crystal & space group & theory & result \\
\hline
C12H12CdN10O2 & P21/c & r2SCAN+rVV10 & average QTAIM atomic volume of Cd 15.1 Å3; average QTAIM atomic volume of C 9.6 Å3; average QTAIM atomic volume of O 18.0 Å3; average QTAIM atomic volume of N 12.8 Å3; average QTAIM atomic volume of H 4.7 Å3 \\
Te5 V1 & Cmcm & r2SCAN+rVV10 & average QTAIM atomic volume of V 11.5 Å3; average QTAIM atomic volume of Te 35.3 Å3 \\
C20H40CuN6O6 & P-1 & r2SCAN+rVV10 & average QTAIM atomic volume of N 8.3 Å3; average QTAIM atomic volume of H 5.9 Å3; average QTAIM atomic volume of Cu 10.0 Å3; average QTAIM atomic volume of C 7.6 Å3; average QTAIM atomic volume of O 15.8 Å3 \\
C14H26MgO20S2 & P-1 & r2SCAN+rVV10 & average QTAIM atomic volume of Mg 4.5 Å3; average QTAIM atomic volume of H 2.8 Å3; average QTAIM atomic volume of C 9.1 Å3; average QTAIM atomic volume of O 18.0 Å3; average QTAIM atomic volume of S 5.2 Å3 \\
Lu2MgSe4 & Fd-3m & r2SCAN+rVV10 & average QTAIM atomic volume of Lu 14.4 Å3; average QTAIM atomic volume of Mg 7.1 Å3; average QTAIM atomic volume of Se 37.4 Å3 \\
Hf3CoSi3 & C2/m & DFT-r2SCAN & average QTAIM atomic volume of Hf 14.4 Å3; average QTAIM atomic volume of Co 13.7 Å3; average QTAIM atomic volume of Si 18.1 Å3 \\
Cr1 O5 Sb1 & C2/c & r2SCAN+U & average QTAIM atomic volume of Cr 7.6 Å3; average QTAIM atomic volume of Sb 9.0 Å3; average QTAIM atomic volume of O 15.7 Å3 \\
Br6 Li2 Pa1 & P-31m & r2SCAN+rVV10 & average QTAIM atomic volume of Li 3.9 Å3; average QTAIM atomic volume of Pa 20.5 Å3; average QTAIM atomic volume of Br 38.2 Å3 \\
Cu1 Ga1 Rh2 & Fm-3m & DFT-r2SCAN & average QTAIM atomic volume of Rh 15.6 Å3; average QTAIM atomic volume of Cu 10.3 Å3; average QTAIM atomic volume of Ga 10.7 Å3 \\
H7 N2 O4 P1 & P212121 & r2SCAN+rVV10 & average QTAIM atomic volume of P 2.9 Å3; average QTAIM atomic volume of O 16.9 Å3; average QTAIM atomic volume of N 13.2 Å3; average QTAIM atomic volume of H 2.2 Å3 \\
Si23 Sr1 & Pm-3n & DFT-r2SCAN & average QTAIM atomic volume of Sr 17.3 Å3; average QTAIM atomic volume of Si 21.8 Å3 \\
C12H10N2PtS2 & C2/c & r2SCAN+rVV10 & average QTAIM atomic volume of N 11.1 Å3; average QTAIM atomic volume of H 6.7 Å3; average QTAIM atomic volume of Pt 21.7 Å3; average QTAIM atomic volume of C 10.3 Å3; average QTAIM atomic volume of S 27.8 Å3 \\